Compound, Space group, Case, Method, net μ_spin per cell [Bohr magnetons], Highest spin moment of any atom [Bohr magnetons]
Fe2O3, R-3c, "Ni substituting for Fe, 1 in 16", HSE06, 60, 4.171